Computed values

wurtzite AlN, defect pair of a Li substitutional on Al and a Ge substitutional on Al (LiAl–GeAl), in its lowest form at each charge | r2SCAN (remark: the spin is unsure; its two charges lie on unlike sites or axes; not checked against measurements) | charge-state transition level (+1/0) referenced to the VBM: 0.22 eV | dε(+1/0)/dP, referenced to the VBM: -6 meV/GPa | pressure coefficient of EC − ε(+1/0): 48 meV/GPa
α-cristobalite SiO2(101) with 2.4 OSiMe3 and 2.4 OH per nm², band of the rock of CH3 bonded to Si (mixed with the antisymmetric Si-C stretch of CH3 bonded to Si; motion of the slab's own bonds; the 2nd highest in wavenumber of 3 such; 5 modes per cell) at the reacting site after the step O-H* + HfCl4 → O-HfCl3* + HCl, 1.6 nm² cell | r2SCAN+rVV10 (remark: such values missed their lab check in r2SCAN+rVV10; one of several forms of this termination; the product may have lower forms; less sure, as it couples to atoms that were held) | intensity-weighted average harmonic wavenumber: 795 cm-1 | harmonic freq. (deuterated, H → D): 679 cm-1
clean GaP(001)-2×4 with mixed dimers, reaction PH2C(CH3)3(g) → PHC(CH3)3* + H* (dissociative adsorption; PHC(CH3)3 goes to the Ga atom and H to the P atom) at the two atoms of one dimer (bare Ga and bare P), 2.36 nm² cell | HSE06-D3(BJ)//r2SCAN+rVV10 (remark: r2SCAN+rVV10 missed its lab check on barriers) | ΔE‡ relative to the adsorbed reactants: 1.12 eV | ΔETS (vs. separated reactants): -0.09 eV | reverse activation energy: 1.06 eV
GaN with dual cation substitution by Li (16.7%) and Ta (16.7%) in the layered-hexagonal (h-BN-type) phase, layers held planar, stress-free, one quasi-random Ga32Li8Ta8N48 cell | HSE06 on r2SCAN+rVV10 geometries (remark: this method missed its lab check) | computed band gap (counting any defect levels): 0.98 eV
ordered Hf0.5Zr0.5O2 (Cmmm), interstitial Pd (Pd_i) | r2SCAN (remark: the spin is unsure; a lower state may be missing) | no. of unpaired electrons for defect charge +4: 0.0 | no. of unpaired electrons for defect charge +3: 1 | no. of unpaired electrons for defect charge +2: 0.0 | no. of unpaired electrons for defect charge +1: 1 | no. of unpaired electrons for defect charge 0: 0.0 | no. of unpaired electrons for defect charge -2: 0.0
amorphous InGaZnO_x (In/Ga/Zn molar ratio 5/1/6), O atom (neighbours Zn at 1.92 Å (which has 4 O), In at 2.12 Å (6 O), Zn at 2.16 Å (5 O), In at 2.16 Å (5 O)), defect-free, quenched sample 7, 1 eV broadening, energy scale calibrated to ZnO's measured peak | r2SCAN with half a core hole (remark: such values missed their lab check; a learned potential made the glass) | O K-edge absorption onset at a cross section of 0.25 Mb: 531.30 eV | O K-edge XAS intensity-weighted average energy (IWAE, 528–548 eV): 538.90 eV | oxygen K-edge absorption peak energy (1st of 3 peaks): 534.7 eV | O K-edge NEXAFS peak energy (2nd peak out of 3): 539.3 eV | energy of the 3rd of 3 absorption maxima at the oxygen K edge: 544.2 eV
RhCl(CO)2* + B* → Rh(CO)2* + BCl* on Rh(211) predosed to 10.3 B per nm², 1.07 nm² cell | harmonic transition-state theory on RPBE//rev-vdW-DF2 (remark: it may split as it lands; the surface itself rearranges; may be too fast, as any rise to the separated fragments isn't counted) | base-10 logarithm of the per-site forward rate constant in s⁻¹ at 200 °C and unit coverages: 4.5 | base-10 logarithm of the per-site forward rate constant in s⁻¹ at 300 °C and unit coverages: 6.0 | base-10 logarithm of the per-site forward rate constant in s⁻¹ at 400 °C and unit coverages: 7.1
Si dangling bond (backed by three Si) with added F near the interface of HfO2/SiO2 on Si(001) (model 2), 0.8 Å into the Si from interface 1, the upper (001) face of Si against SiO2 | HSE06 (remark: one site in one model) | spin-only total magnetic moment of the supercell, charge state 0: 0.00 Bohr magnetons | shortest bond length of the F atom, to Si, charge state 0: 1.612 Å | net atomic charge on the F atom from IAO population analysis, charge state 0: -0.54 e
AlOF (amorphous), ligand transfer F* + Zn(CH3)2 → CH3* + ZnF(CH3), which hands CH3 to a top Al atom (originally bonded to 4 F and 2 O), 1.39 nm² cell | HSE06-D3(BJ)//r2SCAN+rVV10 (remark: not checked against measurements; one site of one small amorphous model; the starting site has a lower form) | E(most strongly bound state found) − E(separated reactants): -1.07 eV | reaction energy from the deepest bound state found to the separated products: 2.13 eV
MgO (Fm-3m), Ti on Mg's site next to a vacancy of O, charge 0, spin 1, about C4v symmetry, nucleus: Mg with 6 O at 2.09 to 2.11 Å, 3.07 Å from the atom with the most spin, mean of 4 alike | PBEsol on HSE06 geometries | ²⁵Mg quadrupolar coupling constant CQ: -0.29 MHz | atomic spin population (Voronoi partitioning): 0.005 electrons
gaseous GaHEt, name: ethylhydridogallium | binary-encounter-Bethe (BEB) theory on G0W0 levels//ωB97X-D3(BJ) (remark: not checked against measurements) | total electron-impact ionization cross section Q_ion(50 eV): 9.83 Å² | total electron-impact ionization cross section Q_ion(70 eV): 10.2 Å² | total electron-impact ionization cross section Q_ion(100 eV): 9.79 Å² | total electron-impact ionization cross section Q_ion(200 eV): 7.79 Å² | total electron-impact ionization cross section Q_ion(500 eV): 4.73 Å² | total electron-impact ionization cross section Q_ion(1000 eV): 2.95 Å²
bare (111)-oriented Ir, band of the bend of CH bonded to two C and Ir (mixed with the C-C stretch of CH bonded to two C and Ir; bend of CH bonded to two C and Ru; the 3rd highest in wavenumber of 5 such; 2 modes per cell) at the reacting site after the step RuCp2 → Ru(C5H5)* + C5H5*, 1.0 nm² cell | r2SCAN+rVV10 (remark: not checked against measurements; the product may have lower forms) | integrated IR absorption intensity per cell, polarised along the surface normal: 0.2 km/mol
WS2 (P6_3/mmc), 2H polytype, in tension along [2-1-10], other stresses relaxed | r2SCAN+rVV10 (remark: the structure may change to another form before the highest stress) | gap between the layers (at 15.3% tensile strain): 3.056 Å | gap between the layers (at 15.6% tensile strain): 3.053 Å | gap between the layers (at 15.9% tensile strain): 3.048 Å | gap between the layers (at 16.2% tensile strain): 2.988 Å | gap between the layers (at 16.6% tensile strain): 2.987 Å | gap between the layers (at 16.9% tensile strain): 2.954 Å
bilayer of GaSe-type In2SSe (S-In-In-Se from the bottom) with its upper layer shifted 1/6 of the cell's long diagonal from AbbA AccA stacking, sites lettered from the bottom, anions in capitals, AbbA BaaB is at 1/3 | r2SCAN+rVV10 (remark: not checked against measurements) | ΔE relative to AbbA BaaB stacking: 53.42 meV per unit cell | interlayer spacing d (between the facing atomic planes): 3.498 Å | electrostatic potential jump from the vacuum below to the vacuum above: 351.6 mV
N-on-O substitutional defect near the amorphous SiO2/amorphous InGaZnO4 heterointerface, 1.3 Å into the amorphous InGaZnO4 from interface 1, at a site bonded to 1 Ga + 2 In | HSE06 (remark: one site in one model; a metastable level; the glass itself may hold the carrier; includes a wider rearrangement of the stack; not converged with the cell's size; this method missed its lab check) | thermodynamic transition level ε(+3/+2) relative to the valence band maximum of amorphous InGaZnO4: 1.83 eV | CTL (+3/+2) depth below the a-InGaZnO4 CBM: 0.79 eV | thermodynamic transition level ε(+3/+2) relative to the valence band maximum of amorphous SiO2: 2.21 eV | CTL (+3/+2) depth below the a-SiO2 CBM: 5.27 eV | thermodynamic transition level ε(+2/+1) relative to the valence band maximum of amorphous InGaZnO4: 1.95 eV | CTL (+2/+1) depth below the a-InGaZnO4 CBM: 0.68 eV
zinc-blende InP (F-43m), defect pair of a Si substitutional on In and a Cd substitutional on In (SiIn–CdIn), charge 0, Cs symmetry, local vibrational mode: the 3rd highest of 8 found about its light atoms | RPBE at r2SCAN's lattice (remark: further local modes may be missing) | harmonic vibrational frequency (64-site supercell, single k-point): 408 cm-1
wet-etch step cleaving the Ge-H bond of GeH2(SiH3)-H (SiGe cluster model) with HF2⁻ and NH4⁺ in water, 3 further explicit waters, etchant at 1 mol/L, its parts already together, direct path with no adduct | ωB97M-V/SMD//B3LYP-D4 (remark: this method missed its lab check; the change with temperature is unreliable; ωB97M-V's barriers for Ge and SiGe are far above those from measured etch rates) | largest free energy barrier at 80 °C measured from the reactants or any preceding minimum: 140.6 kJ/mol | decadic logarithm of the Eyring–Polanyi rate per bond in s⁻¹ at 80 °C with the pre-formed etchant complex at 1 mol dm⁻³: -7.9
TeO2 in the amorphous state, reaction Te-O + NH3 → Te-NH2 + H-O of one molecule with one Te-O bond, at one 1.99 Å bond picked as typical, with the attacked Te bonded to 4 O, and the leaving O to 2 Te at an angle of 123° to the bond | PBE0-D3(BJ) on r2SCAN+rVV10 geometries (remark: not checked against measurements; a learned potential made the glass; other bonds change too) | energy of the pre-reaction complex relative to the gas-phase molecule and the bare glass: 0.03 eV
cubic BAs (F-43m), Ni substitutional on B (NiB), in its lowest form at each charge | HSE06 (remark: not checked against measurements) | relaxation volume at charge -1, Fermi level at the top of the valence band: 11.2 Å³ | relaxation volume (charge state -1, electron reservoir at the CBM): 12.2 Å³ | min. slope of formation energy vs. (001) biaxial tensile strain across orientational variants of the defect, q = -1, EF = VBM: -194 meV/% | upper bound over defect orientations of the formation energy change per unit tensile biaxial strain in the (001) plane, charge -1, Fermi level at VBM: -135 meV/% | strain derivative of the defect formation energy for uniaxial stress along [110] (tensile strain positive), charge state -1, EF at the VBM, minimum over defect orientations: -142 meV/% | strain coefficient of the formation energy (tension positive) for uniaxial loading along [110] with free lateral relaxation, most positive over orientations, charge -1, Fermi level at EV: -48 meV/%
bulk rock salt (Fm-3m) GaN | one-shot HSE06 on r2SCAN+rVV10 orbitals and geometries (remark: not checked against measurements) | ΔE vs. bulk WZ (P63mc): 971.7 meV per cation
NiSi2(110)/Pca2_1-HfO2(001)/NiSi2(110) heterostructure under short-circuit boundary conditions, 8 cation planes thick, fluorite-type NiSi2 strained to fit the film, abrupt single-domain model, polarization counted from cubic fluorite, polarized from bottom to top, with one O moved from the film's outermost layer into the electrode at the top interface, one per 79 Å², neutral cell | PBEsol on r2SCAN+rVV10 geometries (remark: the same calculation in r2SCAN+rVV10 missed its lab check; includes a change in the film far from the defect) | energy change on moving that oxygen atom into the electrode: 3.03 eV
SiH3Cl on Si-terminated C54 TiSi2(111) with preadsorbed N(CH3)2 (3.7 nm⁻²), 1.36 nm² cell | r2SCAN+rVV10//rev-vdW-DF2 (remark: the same calculation in rev-vdW-DF2 missed its lab check on clean surfaces; an adsorbed state may be short-lived; it may split as it lands; a pose with a barely broken bond is lower) | ΔΔE_ads vs. clean surface (positive = weaker binding): -0.03 eV
SiHMe3 adsorbed on hydroxylated monoclinic HfO2(001), with 7.6 bridging OH per nm², coverage 0.95 per nm², intact | r2SCAN+rVV10 | slab deformation energy: 0.10 eV | ΔE_def of the adsorbate: 0.04 eV | interaction energy between the distorted adsorbate and distorted surface: -0.84 eV | nonlocal dispersion contribution to the adsorption energy: -0.36 eV
tetragonal PbTiO3 (P4mm), Li on Ti's site | r2SCAN (remark: this charge state isn't settled) | Bader charge on Li for defect charge state q = -3: 0.90 e